DFT results

Compound, Symmetry, System, Method, Remark, Result, experimental value
GaSb, "Cmc21, #36", "tin substituting for antimony (SnSb), 12.5% Sn-doped, under -1% (10-10) epitaxial strain", DFT (PBEsol), -, lattice constant a 4.264 Å; lattice constant b 7.506 Å; lattice constant c 7.026 Å; mean distance from the doped site to its 4 nearest neighbours 2.594 Å; change in volume per atom -0.071 %, -
AlMn2Sb (001), "P21, #4", t_film = 4.9 Å, revPBE, -, magnetic moment 1.59 μB per atom, -
GeSi3O8, "C2, #5", "nitrogen substituting for oxygen (NO) (site 2 of 4), with 12.5% nitrogen", DFT-LDA, -, net spin moment of the cell 1 μB; largest spin moment on one atom 0.300 μB, -
In3Sc, -, "(111)-oriented film, ≈13 Å thick, In → Al substitution at the outermost In sites", DFT (PBEsol), -, work function 4.21 eV, -
SnNiAu, -, "(001)-oriented film, ≈12 Å thick, Sn → Sb substitution at the outermost Sn sites", DFT-LDA, doubtful, density of states within about 0.2 eV of the Fermi level 0.777 states/eV per atom, -
GeSiN2O, "Cc, #9", -, DFT (PBEsol), -, formation energy -1.21 eV per atom, -
GaSe, -, ultrathin sheet, DFT-LDA, -, ionization energy 5.89 eV, -
Ga4Al2P3As3, "P1, #1", -, DFT (PBEsol), -, mean electronic relative permittivity 10.81; long-wavelength refractive index (mean over directions) 3.288, -
ilmenite-type MgSnO3, R-3, -, DFT (PBEsol), -, calculated band gap 2.74 eV, "MgSnO3 (phase not stated): optical gap 3.38 eV (film, direct allowed, spray-deposited from 1:1 Mg:Sn solution, annealed at 500 C, Tauc plot)"
geversite (PtSb2), -, "(001) surface, t_film = 6.5 Å", DFT (PBE), doubtful: the gap is so narrow that the bands may be crossed or inverted, calculated band gap 0.14 eV, "bulk PtSb2 (Pa-3): band gap 0.11 eV (single crystal, thermal gap, from intrinsic region 120-300 K, resistivity vs temperature)"
FeLiAs (100), "P4/nmm, #129", t_film = 5.6 Å, DFT-LDA, doubtful, density of states within about 0.2 eV of the Fermi level 1.073 states/eV per atom, -
Nb2SC MAX phase, "P63/mmc, #194", "neutral native carbon interstitial (C(i)), 32-site supercell, all Δμ = 0 relative to the elemental phases", DFT (PBE), doubtful: it includes the strain energy of another functional's geometry, formation energy 4.09 eV, -